{"compound": "trigonal Pb2H2O2ClBr", "space_group": "#156", "method": "DFT (PBEsol)", "lowest Γ-point phonon frequency excluding acoustic modes (imaginary reported as negative) [cm^-1]": 29.47, "average ε∞": 4.792, "direction-averaged n(0)": 2.189, "extraordinary minus ordinary refractive index": 0.095}
{"compound": "rhombohedral CsAlC2O6", "space_group": "#148", "method": "DFT (PBEsol)", "lowest Γ-point phonon frequency excluding acoustic modes (imaginary reported as negative) [cm^-1]": 71.60, "average ε∞": 2.695, "κl,avg (300 K) [W/m-K]": 3.238, "κL (⊥ c, 300 K) [W/m-K]": 4.150, "lattice thermal conductivity κL along c at 300 K [W/m-K]": 1.414, "κl,avg (300 K, no isotope scattering) [W/m-K]": 3.248}
{"compound": "HfFeGa5", "space_group": "P4/mmm", "method": "HSE12s", "lowest Γ-point phonon frequency excluding acoustic modes (imaginary reported as negative) [cm^-1]": 99.02}
{"compound": "tetragonal HfTiCu intermetallic", "space_group": "#129", "method": "MACE-MPA-0 (machine-learned potential)", "lowest Γ-point phonon frequency excluding acoustic modes (imaginary reported as negative) [cm^-1]": 76.59}
{"compound": "rhombohedral barium bismuth selenide BaBi2Se4", "space_group": "#166", "system": "same cell size and shape as BaBi2S4", "method": "r²SCAN+rVV10", "lowest Γ-point phonon frequency excluding acoustic modes (imaginary reported as negative) [cm^-1]": 36.71}
{"compound": "rhombohedral ordered Sn0.25Si0.75", "space_group": "#166", "system": "under biaxial strain of +3% in the (0001) plane", "method": "GFN1-xTB (tight binding)", "lowest Γ-point phonon frequency excluding acoustic modes (imaginary reported as negative) [cm^-1]": 42.56}
{"compound": "cubic lead metasilicate", "space_group": "#221", "method": "MACE-MPA-0 (machine-learned potential)", "lowest Γ-point phonon frequency excluding acoustic modes (imaginary reported as negative) [cm^-1]": -128.6}
{"compound": "monoclinic ordered Al1.75In0.25O3", "space_group": "#6", "method": "DFT (r2SCAN)", "lowest Γ-point phonon frequency excluding acoustic modes (imaginary reported as negative) [cm^-1]": -29.64, "average ε∞": 2.922, "direction-averaged n(0)": 1.710}
{"compound": "orthorhombic CuGeTe", "space_group": "#31", "method": "DFT (PBEsol)", "lowest Γ-point phonon frequency excluding acoustic modes (imaginary reported as negative) [cm^-1]": 61.35, "electron-phonon coupling constant λ": 0.708, "mean free path le of conduction electrons at 300 K [nm]": 4.750}
{"compound": "orthorhombic ScNi4Pb intermetallic", "space_group": "#65", "system": "same cell size and shape as ScNi4Ga", "method": "MACE-MPA-0 (machine-learned potential)", "lowest Γ-point phonon frequency excluding acoustic modes (imaginary reported as negative) [cm^-1]": -85.75}
{"compound": "orthorhombic ordered Mo0.4W0.6C", "space_group": "#38", "method": "MACE-MPA-0 (machine-learned potential)", "lowest Γ-point phonon frequency excluding acoustic modes (imaginary reported as negative) [cm^-1]": 121.9}
{"compound": "trigonal sodium aluminum molybdate", "space_group": "#164", "method": "LC-ωPBE", "lowest Γ-point phonon frequency excluding acoustic modes (imaginary reported as negative) [cm^-1]": 45.46}
{"compound": "monoclinic Zn6Se5O", "space_group": "#6", "method": "SevenNet-0 (machine-learned potential)", "lowest Γ-point phonon frequency excluding acoustic modes (imaginary reported as negative) [cm^-1]": -49.98}
{"compound": "trigonal AlAsSiSe", "space_group": "#156", "system": "under uniaxial strain of +2% in the [11-20] direction", "method": "r²SCAN+D3(BJ)", "lowest Γ-point phonon frequency excluding acoustic modes (imaginary reported as negative) [cm^-1]": 69.01}
{"compound": "hexagonal TiNiGa intermetallic", "space_group": "#189", "method": "MACE-MPA-0 (machine-learned potential)", "lowest Γ-point phonon frequency excluding acoustic modes (imaginary reported as negative) [cm^-1]": 115.4}
{"compound": "SnSiC", "space_group": "P-3m1", "method": "DFT (PBEsol)", "lowest Γ-point phonon frequency excluding acoustic modes (imaginary reported as negative) [cm^-1]": 71.61}
{"compound": "tetragonal TiAgGa2 intermetallic", "space_group": "#123", "method": "MACE-MPA-0 (machine-learned potential)", "lowest Γ-point phonon frequency excluding acoustic modes (imaginary reported as negative) [cm^-1]": 91.00}
{"compound": "cubic SrCaPtCu intermetallic", "space_group": "#216", "system": "same cell size and shape as SrCaPtAu", "method": "PET-MAD-S 1.6 (machine-learned potential)", "lowest Γ-point phonon frequency excluding acoustic modes (imaginary reported as negative) [cm^-1]": 55.46}
{"compound": "IrSnTe4", "space_group": "C2/m", "system": "+1.5% uniaxial strain along [001]", "method": "DFT (r2SCAN)", "lowest Γ-point phonon frequency excluding acoustic modes (imaginary reported as negative) [cm^-1]": 59.73}
{"compound": "InGaAs2O8", "space_group": "P-1", "system": "on the lattice of InGaSb2O8", "method": "MACE-MPA-0 (machine-learned potential)", "lowest Γ-point phonon frequency excluding acoustic modes (imaginary reported as negative) [cm^-1]": 66.22}
{"compound": "orthorhombic gallium", "space_group": "#63", "system": "pressurized to 6 GPa", "method": "DFT (PBEsol)", "lowest Γ-point phonon frequency excluding acoustic modes (imaginary reported as negative) [cm^-1]": 57.54}
{"compound": "HgMg3S4", "space_group": "P-4m2", "method": "rSCAN", "lowest Γ-point phonon frequency excluding acoustic modes (imaginary reported as negative) [cm^-1]": 36.89}
{"compound": "orthorhombic Sc4As3Se", "space_group": "#65", "system": "same cell size and shape as Sc4Sb3Se", "method": "DFT (r2SCAN)", "lowest Γ-point phonon frequency excluding acoustic modes (imaginary reported as negative) [cm^-1]": 99.84}
{"compound": "trigonal vanadium zirconium titanium nitride VZr3Ti2N6", "space_group": "#164", "method": "PET-OMat-S (machine-learned potential)", "lowest Γ-point phonon frequency excluding acoustic modes (imaginary reported as negative) [cm^-1]": 95.15}